crystal; space group; case; method; result
PtV2Se6; C2/m; sheet, 2 layers; HISS; net magnetic moment 0.3 μB per atom
YPdBC; -; (100)-oriented film, film thickness ~9 Å, plane indexed on the ordered lattice, Pt replacing the outermost Pd atoms; HSE06; work function 3.7 eV